Simulation summary

## C$_{2}$SiN$_{4}$ (#9), +0.75% shear strain between [010] and [001]
DFT (PBE) results
strain energy: 0.176 meV per atom
shear stress: 0.993 GPa

## Ga5AlP6 (C222)
PBEsol+D3(BJ) results
hole effective mass m$_{h}$* harmonically averaged over directions: 0.233 m_0

## L12 Ni$_{3}$Fe
DFT (PBEsol) results
remark: doubtful
average band velocity magnitude at E$_{F}$: 2.884 10⁵ m/s

## cubic GeTe (#225)
DFT (PBE) results
theoretical density: 6.162 g/cc
mean distance to the closest neighbouring atom: 2.999 angstrom
a-axis lattice constant: 5.999 angstrom
Ge-site bond length averaged over the 6 nearest neighbours: 2.999 angstrom
expt.: density 6.16 g/cm³ (cubic, 298 K), a = 6 Å (cubic rock-salt)

## Al2PAs (R3m), -1% uniaxial strain along [1-100]
DFT (PBEsol) results
remark: without LO-TO splitting
highest-frequency Γ mode without LO–TO splitting: 418 cm⁻¹

## Cd$_{2}$SnSiO$_{6}$ (#146)
r2SCAN+D3(BJ) results
calculated bandgap energy: 2.38 eV

## vacancy-ordered double perovskite Rb$_{2}$SnCl$_{6}$, -1.5% uniaxial strain along [110]
DFT (PBEsol) results
electron effective mass: 0.47 m_0

## In$_{2}$GaBAs$_{4}$ (#82), -2% biaxial strain in the (100) plane
HSE06@PBE results
calculated bandgap energy: 1.13 eV

## ScInSe$_{3}$, nanosheet
hybrid DFT (HSE06) results
ionisation energy: 6.66 eV

## ScNbO$_{4}$ (#115)
DFT (LDA) results
remark: doubtful
mean distance to the closest neighbouring atom: 1.999 angstrom
Sc-site bond length averaged over the 4 nearest neighbours: 2.034 angstrom

## monoclinic NaOH, -1% biaxial strain in the (001) plane
PBE+D4 results
calculated direct band gap: 3.168 eV

## Mn (#229)
rSCAN results
average DOS within approximately ±0.2 eV of the Fermi level: 1.857 states/eV per atom
average band velocity magnitude at E$_{F}$: 2.516 10⁵ m/s
spin polarization P close to the Fermi level: 77.76 %
maximum spin magnetic moment on a single atom: 1.287 Bohr magnetons
expt.: Mn (α-Mn, I-43m): ordered moment 1.9 μB (for Mn, first of four inequivalent Mn sites)

## SrCaCu$_{2}$Se$_{4}$ (#123), -2.25% biaxial strain in the (100) plane
DFT (PBE) results
average DOS within approximately ±0.2 eV of the Fermi level: 0.326 states/eV per atom
strain energy: 6.189 meV per atom
mean in-plane normal stress in the tension-positive convention: -1.827 GPa

## Ni4SiGe3 (Pm), +1% biaxial strain in the (100) plane
DFT (PBEsol) results
remark: doubtful
strain energy: 1.868 meV per atom

## La$_{2}$TiFeO$_{6}$ (#123)
PW91 results
net spin moment: 0.13 μ_B/atom

## YInGa$_{2}$O$_{6}$ (#155)
DFT (PBEsol) results
theoretical density: 6.705 g/cc
mean distance to the closest neighbouring atom: 2.001 angstrom
a-axis lattice constant: 5.381 angstrom
unit-cell edge length c: 13.01 angstrom
Ga-site bond length averaged over the 6 nearest neighbours: 1.976 angstrom

## ordered Ta$_{0.25}$Nb$_{0.75}$ (#223)
revPBE results
calculated bandgap energy: 0.00 eV

## ordered Zr$_{0.5}$Ti$_{0.5}$N (#166), -3.6% uniaxial strain along [11-20], other dimensions held
DFT (PBE) results
mean distance to the closest neighbouring atom: 2.149 angstrom
min. N–1NN distance: 2.120 angstrom
distance from N to its farthest first-shell neighbor: 2.264 angstrom

## FeNbAs2Cl2 (P-6m2), +2% biaxial strain in the (0001) plane, other dimensions held
vdW-DF-cx results
average DOS within approximately ±0.2 eV of the Fermi level: 0.600 states/eV per atom
spin polarization P close to the Fermi level: 24.05 %
maximum spin magnetic moment on a single atom: 0.435 Bohr magnetons
mean in-plane normal stress in the tension-positive convention: 3.032 GPa

## SbInSe2Te, sheet
PBE+D3 results
calculated bandgap energy: 0.22 eV

## AuCu$_{3}$Ge$_{4}$ (#10)
PW91 results
volume: 17.1 Å³/atom

## CoPb3S4 (Cmmm)
DFT (PBEsol) results
remark: not the ground state
theoretical density: 7.615 g/cc
mean distance to the closest neighbouring atom: 2.652 angstrom
a-axis lattice constant: 7.928 angstrom
lattice constant b: 11.15 angstrom
unit-cell edge length c: 3.990 angstrom
Co-site bond length averaged over the 6 nearest neighbours: 2.548 angstrom

## LaAlSi (#109), +2.4% biaxial strain in the (001) plane, other dimensions held
SevenNet-0 (machine-learned potential) results
strain energy: 12.20 meV per atom
mean in-plane normal stress in the tension-positive convention: 3.300 GPa

## ordered Sn$_{0.75}$Ge$_{0.25}$O$_{2}$ (#71)
DFT (PBEsol) results
calculated direct band gap: 0.354 eV

## In$_{3}$Ti$_{2}$AlO$_{9}$ (#164)
AM05 results
average DOS within approximately ±0.4 eV of the Fermi level: 0.174 states/eV per atom

## Ag$_{3}$Cu$_{3}$Sn$_{2}$ (#25)
vdW-DF-C09 results
formation energy from the elements: 0.06 eV/atom

## BeCdZnTe3 (P3m1)
GLLB-SC results
electron effective mass: 0.12 m_0

## PbZn2S2Se (P3m1)
DFT (PBE) results
calculated bandgap energy: 1.04 eV

## Na3CuO3 (P42/mnm), +1.5% biaxial strain in the (110) plane, other dimensions held
SevenNet-0 (machine-learned potential) results
strain energy: 2.284 meV per atom
mean in-plane normal stress in the tension-positive convention: 1.706 GPa

## Mn$_{3}$Sn$_{2}$O$_{9}$ (#9)
PBE+U results
maximum spin magnetic moment on a single atom: 3.820 Bohr magnetons

## Pb$_{2}$HfTiO$_{6}$ (#99)
revPBE results
calculated bandgap energy: 2.53 eV

## Pb$_{2}$ZnH$_{6}$ (#139)
DFT (PBEsol) results
a-axis lattice constant: 3.535 angstrom
unit-cell edge length c: 16.20 angstrom
theoretical density: 7.968 g/cc
mean distance to the closest neighbouring atom: 2.033 angstrom